Computed values

Within transition-state theory on optB88-vdW//r2SCAN+rVV10, the reaction O-H* + MoCl5 → O-MoCl4* + HCl at a full inhibitor layer of trimethoxy(propyl)silane (bound by Si(nPr)(OMe)3 + H* → SiC5H13O2* + CH4O; 2.8 per nm²) on OH-terminated amorphous SiO2 (4.1 OH nm⁻²) (10 Pa gas pressure, 1.45 nm² cell) (remark: not checked against measurements; a higher saddle may lie on the way; one patch of a glass that a learned potential made; the slab has a lower form; with estimated vibrations) is found to have a log10 of the rate constant of the reaction from the adsorbed state in s⁻¹ (400 °C) of -10.1.